1. Ag_Mo in free-standing monolayer 2H-MoSe2: r2SCAN+rVV10 with spin–orbit coupling (remark: such values missed their lab check) transition level above valence band (+1/0) 0.04 eV, transition level below conduction band (+1/0) 1.43 eV, transition level relative to the vacuum level (+1/0) -5.44 eV, transition level above valence band (0/-1) 1.01 eV, transition level below conduction band (0/-1) 0.45 eV, transition level relative to the vacuum level (0/-1) -4.47 eV
2. c-Si, arsenic–arsenic defect pair (As_Si–As_Si), total spin moment of 1 μB in the +1 charge state and 0 μB in the 0 charge state: DD-r2SCAN (remark: it has rearranged away from the named sites; the pair isn't bound at some charges) transition level above valence band (+1/0) 0.87 eV, transition level below conduction band (+1/0) 0.28 eV